DFT results

When YKP2O7 in #63 is calculated with DD-RSH-CAM with spin-orbit coupling, the computed E_gap is 9.83 eV.